Computed values

| Crystal | Case | Functional | Remark | ΔE relative to wurtzite [meV per formula unit] |
|---|---|---|---|---|
| co-substituted layered hexagonal GaN (no buckling allowed) with Be at a cation fraction of 8.33% and O at an anion fraction of 8.33% | fully relaxed Ga44Be4N44O4 supercell, one special quasi-random structure | DFT (LDA) | not checked against measurements | 433.6 |